First-principles data

compound & space group & method & result \\
\hline
α-SnO & P4/nmm & r2SCAN with independent particles and HSE06's gap & electronic permittivity by independent particles 6.66; spread of the onset of absorption between polarisations 0.09 eV; limiting solar efficiency of a film 500 nm thick 0.9 %; absorption coefficient at 589 nm 0.00 per μm \\
Li3BN2 & P42/mnm & an independent-particle absorption spectrum (r2SCAN+rVV10, shifted to HSE06's gap) & electronic permittivity by independent particles 3.69; Abbe number 28.4; spread of the onset of absorption between polarisations 0.35 eV; calculated height of the onset of absorption above the band gap 0.55 eV \\